Calculated properties

formula	symmetry	system	theory	remark	result
Ta5NbN6	Cm	+3% uniaxial strain along [100], other dimensions held	PET-MAD-S 1.6 (machine-learned potential)	-	strain energy 15.21 meV atom⁻¹; uniaxial tensile stress (negative in compression) 14.01 GPa
CSi9	I-4m2, tetragonal	-	r2SCAN	doubtful	electronic density of states near the Fermi level (within about 0.2 eV) 0.026 states/eV per atom